First-principles data

formula; symmetry; case; functional; remark; result
La2Pd4Sn3Ge; C222; Mg substituting for Sn (4-fold site), 1 in 9; r²SCAN; -; substitution energy 0.08 eV
monoclinic Ca2MnBr6; C2/m; freestanding sheet, 2-layer; LDA+U; -; total magnetic moment per atom 0.56 μB per atom
hexagonal Na3Ba3AsSb2(10-10); P-62m; slab thickness = 7.2 Å; HSE06; -; valence band maximum below the vacuum level 3.10 eV
orthorhombic BaMgH4(110); Cmcm; slab thickness = 11.8 Å; HSE06; -; computed min. direct gap 3.046 eV
triclinic Co3RhAs4P4; P1; -; PBEsol; doubtful; orientationally averaged effective hole mass (harmonic average) 0.293 m0
YZnSn; P63/mmc; In substituting for Sn, 1 in 12; PBEsol; doubtful; substitution energy 0.45 eV
BaCaAsF; -; (101) surface slab, approximately 8 Å thick, indexed in the ordered unit cell, with Zn on the outermost Ca sites; HSE06; -; computed min. direct gap 1.846 eV
monoclinic CaYO4; Cm; -; TASK; doubtful: the average over energy may be far from the value at the Fermi level itself, and can even change the other way; DOS near EF (about ±0.4 eV) 0.923 states/eV per atom
HfGeO4; P-421m; (100) surface, 9.2 Å film; TASK; -; electron affinity 2.82 eV
Ba2MgS2I2; I4/mmm; (100) surface, 5.0 Å film; r²SCAN+rVV10+SOC; -; electron affinity 2.35 eV
LuTlS2; R-3m; -; DD-RSH-CAM; -; "computed width of the largest electronic gap close to EF 1.966 eV; computed HOMO-LUMO gap 1.966 eV"
tetragonal YCu2Ga2(100); P4/nmm; slab thickness = 6.1 Å; r²SCAN; -; DOS near EF (about ±0.2 eV) 0.627 states/eV per atom
rhombohedral TiV2MoO6; R3; Sc incorporated on the Ti sublattice, 1-in-4 replacement; PBEsol; doubtful: the cell isn't fully relaxed; "total magnetic moment per cell 7.489 Bohr magnetons; maximum site-projected spin moment 1.476 Bohr magnetons"
orthorhombic BeHgS2(010); Pmn21; slab thickness = 22.9 Å; TM; -; valence band maximum below the vacuum level 5.44 eV
filled beta-Mn-type Mo3Ni2N; -; neutral Mo vacancy defect, 24 atoms per supercell, pure elements as reference; BEEF-vdW; doubtful: it includes the strain energy of another functional's geometry; defect formation energy 2.11 eV
cubic Mn2CoGa; F-43m; -; r²SCAN+rVV10; -; maximum site-projected spin moment 3.665 Bohr magnetons